Simulation summary

Q: What does PBEsol ΔSCF on r2SCAN+rVV10 geometries give for an O atom (in C5H9O2; bonded to H and C; donating an H bond to O) of reacted acetylacetone (enol) (turned into C5H9O2 (with H from the slab, on Si)) on dimerized (100) surface of Si0.5Ge0.5 with (2×1) periodicity and one hydrogen atom adsorbed on each dimer atom (at a coverage of 0.82/nm²) (remark: not checked against measurements; one random arrangement of the alloy; other products may be lower)?
A: The core-level O 1s binding-energy shift (relative to O bonded to H and C in gaseous Hacac) is -1.37 eV.

Task: estimate the LAK on r2SCAN geometries result for an In atom (bonded to 5 O; to 6 O without the defect; 3.30 Å from the defect) at interstitial H (charge -1; as a hydroxyl; nearest metals Ga at 2.5 Å, In at 2.7 Å, In at 2.9 Å, In at 2.9 Å and Zn at 3.0 Å) in InGaZnO4 (amorphous) (remark: such values missed their lab check, which had only other elements; a learned potential made the glass; it may ionize in a larger cell; metals trap two of the electrons, and in HSE06 such forms are almost never as stable as charge +1; includes a lasting rearrangement of the glass).
Answer: C_Q(¹¹⁵In) -80 MHz

Task: estimate the r2SCAN-D4//ωB97X-D3(BJ) result for the F⁻ + WF5⁺ ion-pair channel of gas-phase WF6 under electron impact (remark: not checked against measurements).
Answer: thermochemical threshold at 0 K 10.83 eV

Q: What does HSE06 give for monoclinic P21/c HfO2 with 18.8% cation-site Sm doping and 4.69% of O sites vacant for charge compensation (zero stress, one Hf26Sm6O61 special quasirandom structure (SQS)) (remark: not checked against measurements; 4f levels left out)?
A: The calculated electronic band gap (counting any defect levels) is 5.41 eV.